First-principles data

[DD-RSH-CAM] B-tantalum pentoxide, point defect N_O, 8f site, 2-fold Ta coordination, ⟨d⟩ = 1.92 Å (remark: an unsure finite-size correction; this method missed its lab check): (+5/+4) thermodynamic transition level above the valence band edge = 2.73 eV, (+5/+4) thermodynamic transition level below the conduction band edge = 2.91 eV
[HSE06 ΔSCF on r2SCAN+rVV10 geometries] chlorinated α-Al2O3(0001), with 5.1 terminal Cl and 5.1 bridging OH per nm², surface Al atom (bonded to 3 O, and to N of the adsorbate; 2.1 Å below the adsorbate-free surface's top heavy atom; one of 2 alike) beside the adsorbed product of the step O-H* + Hf(NEtMe)4 → O-Hf(NEtMe)3* + HNEtMe, coverage 0.73 per nm² (remark: its lab check passed, but had no case like this; the product may have lower forms): Al 2p3/2 BE shift from the substrate signal = -0.70 eV
[DD-RSH-CAM] HfO2 (Pca21), interstitial P (remark: a lower state may be missing; the guest may have taken a host atom's site; this method missed its lab check): minimum stable charge state = -3 e
[optB88-vdW//rev-vdW-DF2] reaction Cu(s) + CH3CH2I(g) → CuI(s) + 3/4 C(s) + 5/4 CH4(g) (remark: not checked against measurements): reaction energy (electronic) = -1.25 eV, thermodynamic driving force as ΔG of reaction at 200 °C, each gas at 1 bar = -1.35 eV, thermodynamic driving force as ΔG of reaction at 300 °C, each gas at 1 bar = -1.36 eV, thermodynamic driving force as ΔG of reaction at 400 °C, each gas at 1 bar = -1.37 eV
[DD-PBE0 on HSE06 geometries] cubic Y2O3 (Ia-3), Ca on Y's site next to N on O's site, charge +2, spin 1, on the Y site with 6 O at a mean 2.28 Å, about C1 symmetry, nucleus: O with 1 N at 1.26 Å, 1 Ca at 2.39 Å and 2 Y at 2.62 to 2.63 Å, 1.26 Å from the atom with the most spin: Fermi contact hyperfine coupling a_iso of ¹⁷O = -25.0 MHz, axial component of the ¹⁷O hyperfine tensor, (A∥ − A_iso)/2 = 24.5 MHz, ¹⁷O CQ = -7.98 MHz, integrated spin magnetization in the atom's Voronoi volume = 0.537 electrons
[DFT (r2SCAN)] In2O3 with an amorphous structure, In atom (bonded to 5 O; to 6 O without the defect; 2.48 Å from the defect) at an O vacancy (charge +2; the missing O was bonded to 4 In; nearest metals In at 2.5 Å, In at 2.5 Å, In at 2.5 Å, In at 2.7 Å and In at 3.5 Å) (remark: not checked against measurements; a learned potential made the glass; without the cell's charged background, about 0.2 eV higher per unit of positive charge; with the core hole its sign may differ): initial-state contribution to the In 1s binding energy shift from the average over In atoms in the defect-free film = 0.48 eV, In 1s binding energy shift in the initial-state approximation, relative to the same atom without the defect = 0.39 eV
[r2SCAN with HSE06 band edges] CuAu-I Ga0.5Al0.5As, point defect Si_i, ordered alloy (remark: a lower state may be missing; a charge may not be stable): minimum stable charge state = -2 e
[rev-vdW-DF2] Mo((CH3)3CN)2Cl2 adsorbed on Mo(110) precovered with 6.8 Cl per nm², 1.75 nm² cell (remark: a ligand has nearly left the adsorbed molecule): r_max(Mo–Cl), adsorbate-internal bonds = 2.96 Å
[r2SCAN-D4//ωB97X-D3(BJ)] the gas-phase ligand exchange TiH2Cl2 + BH3 → TiH3Cl + BH2Cl (remark: not checked against measurements): H(products) − H(reactants) at 298 K = 114.9 kJ/mol
[HSE06-D3(BJ)//r2SCAN+rVV10] α-cristobalite SiO2(101) surface with 4.9 single silanols/nm², etch step (*O)3SiF + HCl(g) + NH3(g) → (*O)2SiClF + *OH + NH3(g) (HCl breaking the Si-O back bond, with NH3 as the proton's relay), in-plane cell area of 1.63 nm² (remark: not checked against measurements): relative energy of the separated products (separated reactants = 0) = 0.70 eV, reaction energy ΔE at the most favourable site found (isolated reactants to isolated products) = 0.12 eV
[harmonic transition-state theory on rev-vdW-DF2] *CH2CHCH + *O → *CH2CCH + *OH on Rh(100) (remark: this method missed its lab check on barriers): log10 of the forward reaction rate per site in s⁻¹ at unit coverages and 200 °C = 0.8, log10 of the forward reaction rate per site in s⁻¹ at unit coverages and 300 °C = 2.9, log10 of the forward reaction rate per site in s⁻¹ at unit coverages and 400 °C = 4.3, base-10 logarithm of the per-site reverse rate constant in s⁻¹ at 300 °C and unit coverages = 0.1
[DFT (r2SCAN)] Ta (Im-3m), S trapped at a vacancy, S next to 5 Ta: S vibrational energy ħω (lowest of three modes, frozen host lattice) = 22 meV, second-lowest of the three local vibrational mode energies of S (host atoms fixed) = 29 meV, highest S vibrational frequency ħω in the rigid-lattice approximation = 29 meV